Simulation summary

formula	system	functional	remark	IR intensity per cell with the field normal to the surface [km/mol]
α-cristobalite SiO2(101) surface with 2.4 trimethylsiloxy and 2.4 OH groups per nm²	band of the rock of CH3 bonded to Si (the highest in wavenumber of 3 such; 3 modes per cell) at the reacting site after the step O-H* + SiMe3(NMe2) → O-SiMe3* + HNMe2, computational cell 1.6 nm² in area	DFT-PBEsol	not checked against measurements; one of several forms of this termination; the product may have lower forms	32